Computed values

crystal	space group	case	theory	remark	result
As4P3Br3	-	neutral arsenic vacancy defect (VAs) (next to 1 As and 4 Br) in a sheet, 30-atom supercell, referenced to the pure elements	optB86b-vdW	doubtful: it includes the strain energy of another functional's geometry	formation energy 1.23 eV
LiSr2Ge3	Pnnm	-	PET-OMat-S (machine-learned potential)	-	V/N 25.7 Å³ per atom
GaAl2As2Sb	P3m1	neutral arsenic vacancy defect (VAs) (next to 1 Al and 3 Ga), 24-atom supercell, referenced to the pure elements	SevenNet-l3i5 (machine-learned potential)	-	formation energy 2.63 eV
MgCdZnO3	P3m1	neutral zinc on the magnesium site (ZnMg) (site 2 of 2), 36-atom supercell, referenced to the pure elements	MACE-MPA-0+D3(BJ) (machine-learned potential)	-	formation energy 2.50 eV
rutile VO2(100) surface	-	11.3 Å thick layer	PBE	-	electronic density of states near the Fermi level (within about 0.2 eV) 0.453 states/eV per atom; spin polarization P close to the Fermi level 99.33 %; max. atomic spin moment m_s 1.289 μB
ordered Sn0.25Si0.75(11-20) surface	R3m	d_slab = 12.2 Å, hydrogen termination	PBE	-	computed band-gap energy 0.91 eV
ordered Mg0.5Zn0.5Te(11-20) surface	R3m	4.4 Å thick layer	HSE06@PBE	-	E_vac − E_VBM 6.15 eV
CaBe2CS(11-20) surface	P3m1	6.9 Å thick layer	PBEsol	doubtful: it includes the strain energy of another functional's geometry	E_surf 0.77 J/m^2
FeCoNi2	Pmmm	-	PBEsol	-	E_form -0.03 eV/atom
AgP2BiSe6	-	neutral bismuth on the selenium site (BiSe) (3-fold site) in a sheet, 30-atom supercell, referenced to the pure elements	r²SCAN	doubtful: it includes the strain energy of another functional's geometry	formation energy 1.27 eV
NiBrI	R3m	-	vdW-DF	-	max. atomic spin moment m_s 1.304 μB
ordered SnS0.5Se1.5	Pc	atomically thin sheet, 2 ML	HSE06@PBE	doubtful	E_vac − E_VBM 6.46 eV